Task: estimate the r²SCAN result for orthorhombic ZrInCoSe3 [Cmcm, orthorhombic].
Answer: conduction-band effective mass 0.76 m0